DFT results

According to SevenNet-l3i5 (machine-learned potential), a (110)-oriented surface of Ni₂CuSb in Fm-3m, no. 225 (10.4 Å thick layer) has a specific surface energy of 0.78 J/m2. At the HSE06 level, a (010)-oriented surface of NaHgSe in C2/m, no. 12 (10.7 Å thick layer) shows a specific surface energy of 0.19 J/m2. At the SOGGA level, the (101) surface of AgSn4 in P4/nbm (8.8 Å film) (remark: doubtful: it includes the strain energy of another functional's geometry) shows a specific surface energy of 0.59 J/m2. At the r2SCAN level, the (010) surface of YScFe2CGe2 in Cm (3.9 Å film) shows a specific surface energy of 1.98 J/m2.